Simulation summary

crystal & symmetry & case & functional & remark & ΔE_rxn per atom removed (overall reaction) [eV] \\
\hline
bulk SnF4 & I4/mmm & etch reaction SnF4(s) + HBr(g) → SnF3Br(g) + HF(g) & RPBE//r²SCAN+rVV10 & only r2SCAN+rVV10 has a lab check's verdict & -0.30 \\
fluorinated bixbyite In2O3(111), with 3.4 F per nm² & - & reaction In* + 3 F* + 3 Htfac(g) → In vacancy + In(tfac)3(g) + 3 HF(g) (tfac = trifluoroacetylacetonate) at a top In atom (originally bonded to 3 O and 3 F), 1.78 nm² cell & ωB97M-V//r²SCAN+rVV10 & r2SCAN+rVV10 missed its lab check on which materials etch & 4.72 \\
bulk GaF3 & R-3c & etch reaction GaF3(s) + 3 H2O(g) → Ga(OH)3(g) + 3 HF(g) & HSE06-D3(BJ)//r²SCAN+rVV10 & only r2SCAN+rVV10 has a lab check's verdict & 3.14 \\
amorphous SiO2 with 1.4 free OH per nm² & - & reaction Si* + 4 CF3COOH(g) → Si vacancy holding 4 H + Si(CF3COO)4(g) at a top Si atom (originally bonded to 4 O), 1.45 nm² cell & r²SCAN+rVV10 & this method missed its lab check on which materials etch; a state may be metastable; another Si also takes a fifth neighbour, which the equation doesn't show; one patch of a glass that a learned potential made; the site is in a strained three-membered ring; the surface is metastable, as it has a lower form & -1.53 \\
CuI in its bulk form & F-43m & etch reaction CuI(s) + CH4(g) → Cu(CH3)(g) + HI(g) & rev-vdW-DF2//r²SCAN+rVV10 & only r2SCAN+rVV10 has a lab check's verdict & 3.94 \\
β-ZrF4 (100) surface & - & reaction Zr* + 4 F* + 3 Hacnac(g) → Zr vacancy + ZrF(acnac)3(g) + 3 HF(g) (acnac = 4-iminopent-2-en-2-olate) at a top Zr atom (originally bonded to 6 F), in-plane supercell area: 1.54 nm2 & r²SCAN+rVV10 & this method missed its lab check on which materials etch & 3.88 \\
MgF2(110) & - & reaction Mg* + 2 F* + 2 H(Me2amd)(g) → Mg vacancy + Mg(Me2amd)2(g) + 2 HF(g) (Me2amd = N,N'-dimethylacetamidinate) at a top Mg atom (originally bonded to 5 F), in-plane supercell area: 1.58 nm2 & rev-vdW-DF2//r²SCAN+rVV10 & r2SCAN+rVV10 missed its lab check on which materials etch & 5.71 \\
amorphous HfF4 & - & reaction Hf* + 4 F* + 4 Zn(C2H5)2(g) → Hf vacancy + Hf(C2H5)4(g) + 4 ZnF(C2H5)(g) at a top Hf atom (originally bonded to 6 F), 1.39 nm² cell & rev-vdW-DF2//r²SCAN+rVV10 & r2SCAN+rVV10 missed its lab check on which materials etch; one site of one small amorphous model & 7.05 \\
fluorinated monoclinic ZrO2(-111), with 18.0 F per nm² & - & reaction Zr* + 4 F* + 2 CO(g) → Zr vacancy + ZrF4(CO)2(g) at a top Zr atom (originally bonded to 6 F; already out on the surface, 6.4 Å from its lattice site), in a rebuilt form of the surface, 1.33 nm² cell & RPBE//r²SCAN+rVV10 & not checked against measurements; the surface has many rebuilt forms, and lower ones may exist; the surface is metastable, as it has a lower form & 0.76 \\
SrF2(111) & - & reaction Sr* + 2 F* + SiBr4(g) → Sr vacancy + SrFBr(g) + SiFBr3(g) at a top Sr atom (originally bonded to 7 F), in-plane supercell area: 1.29 nm2 & HSE06-D3(BJ)//r²SCAN+rVV10 & r2SCAN+rVV10 missed its lab check on which materials etch & 5.71 \\
β-ZrF4 (-111) surface & - & reaction Zr* + 4 F* + 3 HCOOH(g) → Zr vacancy + ZrF(HCOO)3(g) + 3 HF(g) at a top Zr atom (originally bonded to 6 F), in-plane supercell area: 1.80 nm2 & rev-vdW-DF2//r²SCAN+rVV10 & r2SCAN+rVV10 missed its lab check on which materials etch & 2.75 \\
AgCl(100) & - & reaction Ag* + Cl* + HCOOH(g) → Ag vacancy + Ag(HCOO)(g) + HCl(g) at a top Ag atom (originally bonded to 4 Cl), in-plane supercell area: 1.81 nm2 & RPBE//r²SCAN+rVV10 & r2SCAN+rVV10 missed its lab check on which materials etch; the whole slab distorted, so it may not be the real surface & 1.60 \\
fluorinated rutile SnO2(110) (9.3 F/nm²) & - & reaction Sn* + 4 F* + 3 Si(CH3)3(OCH3)(g) → Sn vacancy + SnF(OCH3)3(g) + 3 SiF(CH3)3(g) at a top Sn atom (originally bonded to 5 O and 1 F), in-plane supercell area: 1.29 nm2 & ωB97M-V//r²SCAN+rVV10 & r2SCAN+rVV10 missed its lab check on which materials etch; sensitive to the slab's thickness; the last uptake includes an O atom's return to its site & 5.23 \\
Sc2O3 in its bulk form & Ia-3 & etch reaction 1/2 Sc2O3(s) + 3 CH3COOH(g) → Sc(CH3COO)3(g) + 1.5 H2O(g) & RPBE//r²SCAN+rVV10 & only r2SCAN+rVV10 has a lab check's verdict & 0.01 \\
bulk LaF3 & P-3c1 & etch reaction LaF3(s) + CF3COOH(g) → LaF2(CF3COO)(g) + HF(g) & r²SCAN+rVV10 & - & 4.31 \\
amorphous HfOF2 & - & reaction Hf* + 4 F* + C2H6(g) → Hf vacancy + HfF3(C2H5)(g) + HF(g) at a top Hf atom (originally bonded to 6 F), in-plane supercell area: 1.39 nm2 & RPBE//r²SCAN+rVV10 & r2SCAN+rVV10 missed its lab check on which materials etch; one site of one small amorphous model & 3.08 \\
CoCl2(10-14) with a single extra CoCl2 formula unit & - & reaction Co* + 2 Cl* + 2 HBr(g) → CoBr2(g) + 2 HCl(g) at the added Co atom (originally bonded to 4 Cl), in-plane supercell area: 1.49 nm2 & r²SCAN+rVV10 & this method missed its lab check on which materials etch & 1.14 \\
LaCl3(10-10) & - & reaction La* + 3 Cl* + Htfac(g) → La vacancy + LaCl2(tfac)(g) + HCl(g) (tfac = trifluoroacetylacetonate) at a top La atom (originally bonded to 8 Cl), in-plane supercell area: 1.96 nm2 & RPBE//r²SCAN+rVV10 & r2SCAN+rVV10 missed its lab check on which materials etch & 1.82 \\
bulk CaF2 & Fm-3m & etch reaction CaF2(s) + CO(g) → CaF2(CO)(g) & HSE06-D3(BJ)//r²SCAN+rVV10 & only r2SCAN+rVV10 has a lab check's verdict & 4.23 \\
(100) facet of δ-ZnCl2 & - & reaction Zn* + 2 Cl* + 2 HI(g) → Zn vacancy + ZnI2(g) + 2 HCl(g) at a top Zn atom (originally bonded to 4 Cl), in-plane supercell area: 1.82 nm2 & r²SCAN+rVV10 & this method missed its lab check on which materials etch & 2.06 \\